Calculations on the (11-20) surface plane of rhombohedral GeSi8C (space group R3m) (3.7 Å thick layer) with DFT (r2SCAN) (remark: doubtful: it includes the strain energy of another functional's geometry) yield a surface energy per unit area of 0.90 J m⁻².
With DFT (PBEsol), we obtain for the (001) surface of AgCuO2 (space group P21/c) (7.2 Å film) a surface energy per unit area of 0.93 J m⁻².
With DFT (PBEsol), we obtain for the (001) surface plane of FeGeO3 clinopyroxene (5.0 Å thick layer) a surface energy per unit area of 0.87 J m⁻².
Calculations on the (110) surface of MnPdAl2 (space group P4/mmm) (4.0 Å film) with optB86b-vdW+SOC (remark: doubtful: it includes the strain energy of another functional's geometry) yield a surface energy per unit area of 1.81 J m⁻².
With hybrid DFT (HSE06), we obtain for the (100) surface plane of tetragonal VNi2Ga (space group I4/mmm) (3.9 Å thick layer) (remark: doubtful: it includes the strain energy of another functional's geometry) a surface energy per unit area of 1.99 J m⁻².
With DFT (r2SCAN), we obtain for the (100) surface plane of tetragonal PuSbTe (space group P4/nmm) (4.3 Å thick layer) (remark: doubtful: it includes the strain energy of another functional's geometry) a surface energy per unit area of 0.47 J m⁻².
With DFT (PBEsol), we obtain for the (001) surface plane of tetragonal YAgS2 (space group P-421m) (12.2 Å thick layer) a surface energy per unit area of 0.57 J m⁻².
With DFT (PBEsol), we obtain for the (11-20) surface plane of rhombohedral In3GaAsSb3 (space group R3m) (6.7 Å thick layer) a surface energy per unit area of 0.48 J m⁻².
With r2SCAN+SOC, we obtain for the (11-20) surface plane of trigonal YGa3Al2 (space group P-3m1) (6.8 Å thick layer) (remark: doubtful: it includes the strain energy of another functional's geometry) a surface energy per unit area of 0.97 J m⁻².
With DFT (PBEsol), we obtain for the (100) surface plane of orthorhombic Ca2MgS3 (space group Immm) (11.6 Å thick layer) a surface energy per unit area of 1.00 J m⁻².
With SevenNet-l3i5 (machine-learned potential), we obtain for the (100) surface plane of tetragonal LuCu2Si2 (space group I4/mmm) (7.7 Å thick layer) a surface energy per unit area of 1.49 J m⁻².
With DFT (r2SCAN), we obtain for the (10-10) surface of ScAgGe (space group P-62m) (19.7 Å film) a surface energy per unit area of 1.42 J m⁻².
With PET-OMat-S (machine-learned potential), we obtain for the (11-20) surface of LaNiGa (space group P63/mmc) (6.4 Å film) a surface energy per unit area of 1.10 J m⁻².
With SevenNet-l3i5 (machine-learned potential), we obtain for the (100) surface plane of tetragonal Sr2Pd2Ag (space group P4/mbm) (7.4 Å thick layer) a surface energy per unit area of 0.47 J m⁻².
Calculations on the (0001) surface plane of rhombohedral ZrTi2Ni9 (space group R-3m) (12.5 Å thick layer) with HSE12s (remark: doubtful: it includes the strain energy of another functional's geometry) yield a surface energy per unit area of 2.26 J m⁻².
With r2SCAN+rVV10, we obtain for the (10-10) surface plane of rhombohedral IrRh2NiAl4 (space group R-3m) (4.8 Å thick layer) (remark: doubtful: it includes the strain energy of another functional's geometry) a surface energy per unit area of 2.45 J m⁻².
With DFT (r2SCAN), we obtain for the (11-20) surface of GaAl3P3As (space group P3m1) (7.8 Å film) a surface energy per unit area of 0.84 J m⁻².
Calculations on the (100) surface plane of tetragonal NiAu2In (space group I4/mmm) (8.1 Å thick layer) with DFT (r2SCAN) yield a surface energy per unit area of 1.04 J m⁻².
With PET-MAD-S 1.6 (machine-learned potential), we obtain for the (110) surface of RuWO5 (space group Amm2) (4.0 Å film) a surface energy per unit area of 1.02 J m⁻².
With DFT (r2SCAN), we obtain for the (101) surface plane of tetragonal Ba2Sr4Bi3O2 (space group I4/mmm) (9.9 Å thick layer) a surface energy per unit area of 0.57 J m⁻².
Calculations on the (110) surface of Mn5Fe2Ni3 (space group Cmmm) (6.9 Å film) with DFT (r2SCAN) (remark: doubtful: this method may have relaxed the cell to another structure than the given one) yield a surface energy per unit area of 2.28 J m⁻².
Calculations on the (010) surface plane of orthorhombic InGaPAs (space group Pmm2) (14.2 Å thick layer) with DFT (PBEsol) yield a surface energy per unit area of 0.66 J m⁻².
Calculations on the (001) surface plane of tetragonal Ba2ScO4 (space group I4/mmm) (6.6 Å thick layer) with DFT (PBEsol) yield a surface energy per unit area of 0.53 J m⁻².
With DFT (r2SCAN), we obtain for the (100) surface plane of tetragonal V7Si (space group I4/mmm) (4.2 Å thick layer) a surface energy per unit area of 2.54 J m⁻².